DFT results

r2SCAN+rVV10 gives CrV₅ [Cmmm, No. 65] a N(E) within ~0.2 eV of EF of 1.339 states/eV per atom.